| Crystal | Space group | System | Theory | Remark | Result |
|---|---|---|---|---|---|
| clean Ir(111) surface | - | band of the up-and-down vibration of H bonded to three Ir (one mode per cell) at the reacting site before the step OMe* + H* → MeOH (earlier: MeOH dissociates at a bond to H), 1.0 nm² cell | DFT-PBEsol | not checked against measurements | surface-normal component of the infrared intensity per cell 0.2 km/mol |
| the reaction Ru(Me-amd)2(CO)2* → Ru(CH3NC(CH3)NCH2)(Me-amd)(CO)2* + H* on Al-terminated RuAl(100) | - | Me-amd: N,N'-dimethylacetamidinate | harmonic transition-state theory on optB88-vdW//rev-vdW-DF2 | the same calculation in rev-vdW-DF2 missed its lab check on barriers | base-10 logarithm of the reactive sticking coefficient at 300 °C -1.6 |
| (0001)-oriented β-Si3N4 with 6.0 NH2 and 6.0 NH surface species per nm² | - | band of the N-H stretch of weakly hydrogen-bonded NH bonded to two Si (the lower in wavenumber of 2 such; one mode per cell) at the reacting site before the step N-HfCl3* + NH3 → N-HfCl2(NH2)* + HCl (earlier: HfCl4 binds at N-H and loses Cl as HCl), 1.5 nm² cell | rev-vdW-DF2 | not checked against measurements | surface-normal component of the infrared intensity per cell 11 km/mol |
| Al(CH3)2Cl(ads) → Al(CH3)2(ads) + Cl(ads) on Al3Ta(110) (Al termination, I precoverage 5.7 nm⁻²) | - | 1.4 nm² cell | harmonic transition-state theory on RPBE//rev-vdW-DF2 | the layer rearranges into a higher form than its reference, and a lower one may exist; may be too fast, as any rise to the separated fragments isn't counted | log10 of the forward rate constant in s⁻¹ at 200 °C 5.0; log10 of the forward rate constant in s⁻¹ at 300 °C 6.2; log10 of the forward rate constant in s⁻¹ at 400 °C 7.1 |
| gas-phase reaction Ga(CH3O)(CH3)2 + CH3OH → Ga(CH3O)2(CH3) + CH4 | - | - | r2SCAN-D4//ωB97X-D3(BJ) | - | heat of reaction ΔH at 298 K -77.9 kJ/mol |
| monoclinic ZrO2 | - | N_O-Ge_Zr, charge 0, spin 1/2, on the O site with 3 Zr at a mean 2.09 Å, about C1 symmetry, nucleus: O with 3 Zr at 2.03 to 2.17 Å, 3.01 Å from the atom with the most spin | DFT-HSE06 | this charge is never the stable one | isotropic hyperfine parameter a for ¹⁷O -4.34 MHz; ¹⁷O dipolar hyperfine coupling T (A∥ = a_iso + 2T) -3.05 MHz; ¹⁷O quadrupolar coupling constant CQ -0.68 MHz; asymmetry parameter of the electric-field-gradient (EFG) tensor 0.60; local spin population from Voronoi analysis 0.018 electrons; PAW-sphere s spin population of the atom 0.001 electrons |
| Si on Zr's site in amorphous Ni50Zr50 | - | mean over sites | DFT-r2SCAN | not checked against measurements; a learned potential made the glass; only 2 sites gave a value | E_sub with μ_Si and μ_Zr set to the bulk elements -0.85 eV |
| reaction cyclo[C(CH3)(NCH3)N(CH3)Si]* → SiC(CH3)(NCH3)2* on Ni/Si-terminated NiSi(010) (axes b < a < c) | - | - | rev-vdW-DF2 | the barrier may be far too high, as the path may not begin at the reactant's lowest pose | Si–N distance in the transition state, breaking bond 2.21 angstrom; magnitude of the imaginary frequency at the transition state in the rigid-slab approximation 127 cm-1; q_ads(TS), net Bader charge -0.97 e; ZPE correction to the forward barrier -0.03 eV |
| fluorinated m-HfO2(001) with 7.6 bridging F/nm² | - | F atom (bonded to Hf of the surface; F-surface Hf 1.90 Å) of reacted NF3 (split into NO (with O from the slab, with no bond to the surface) and 3 × F (on Hf)), coverage 0.95 per nm² | r2SCAN+rVV10 | one of several forms of this termination; the surface is metastable, as it has a lower form; other products may be lower | height along the surface normal, measured from the adsorbate-free slab's topmost heavy atom 0.8 angstrom |
| HfZrO4 | Pc | Au_Hf center, net spin 0 μB at charge -3 and 1 μB at charge -4 | DFT-HSE06 | it has rearranged away from the named sites; one charge is never the lowest (negative U) | charge-state transition level (4-/3-) referenced to the VBM 5.26 eV; charge-state transition level (4-/3-) under the CBM 0.36 eV |
| α-cristobalite SiO2(101) with 4.9 single silanols per nm² | - | reaction O-Ge(OMe)3* + Se(SiMe3)2 → O-Ge(OMe)2(Se(SiMe3))* + SiMe3(OMe) (ligand swap with a co-reactant; following O-H* + Ge(OMe)4 → O-Ge(OMe)3* + MeOH; the grafted Ge is bonded to one O of the surface), 1.63 nm² cell | HSE06-D3(BJ)//r2SCAN+rVV10 | not checked against measurements | intrinsic activation energy (adsorbed state to transition state) 0.95 eV; transition-state energy relative to the separated reactants 0.18 eV; activation barrier for the reverse reaction, starting from the adsorbed products 1.69 eV; effective activation barrier E_eff (maximum height of any state above any preceding state, desorption included) 0.95 eV |
| reaction Rh(EtCp)(chd)(g) + 17/2 H2(g) → Rh(s) + C6H6(g) + 7 CH4(g) | - | chd: 1,3-cyclohexadiene | ωB97M-V with measured sublimation enthalpies | this method missed its lab check | ΔrH(298 K) -7.20 eV |
| gaseous AsH2(SH) | - | name: (sulfanyl)arsine | binary-encounter-Bethe (BEB) theory on G0W0 levels//ωB97X-D3(BJ) | not checked against measurements | electron-impact total ionization cross section (TICS) at 70 eV 9.31 Å²; electron-impact total ionization cross section (TICS) at 100 eV 8.58 Å²; electron-impact total ionization cross section (TICS) at 200 eV 6.28 Å²; electron-impact total ionization cross section (TICS) at 500 eV 3.45 Å²; electron-impact total ionization cross section (TICS) at 1000 eV 2.04 Å² |
| Mo(C6H6)2 adsorbed on Si-terminated tetragonal MoSi2(112) precovered with 4.8 H per nm² | - | 1.65 nm² cell | rev-vdW-DF2 | - | net Bader charge of the adsorbate 0.37 e; change in work function due to adsorption -1.28 eV; highest harmonic wavenumber of the adsorbate 3096 cm-1 |
| fluorinated anatase TiO2(101), with 5.2 terminal F and 5.2 bridging F per nm² | - | O atom (bonded to H and C; donating an H bond to F) of intact adsorbed acetic acid, coverage 0.86 per nm² | r2SCAN on r2SCAN+rVV10 geometries | - | ground-state Bader charge of O -1.21 e; atoms-in-molecules (AIM) charge on O with the core vacancy present and its charge counted -0.71 e; gain in QTAIM electron population of the adsorbate due to the core hole (exaggerates the charge transfer) 0.16 |
| diamond cubic Si | Fd-3m | As on Si's site next to S on Si's site, charge +1, C3v symmetry | PBEsol at r2SCAN's lattice | - | mean bond length d_S–Si from the defect S to its 3 nearest Si atoms (64-atom host supercell, 1×1×1 k-mesh) 2.285 angstrom |